Si on C's site near the interface of nitrided SiO2 on the polar faces of 4H-SiC, 0.4 Å into the 4H-SiC from interface 2, the C face, (000-1), of 4H-SiC against nitrided SiO2, at a site bonded to 1 O + 3 Si
functional: HSE06
remark: one site in one model; includes a wider rearrangement of the stack; not converged with the cell's size; this method missed its lab check
effective correlation energy U_eff at charge state +1: 0.30 eV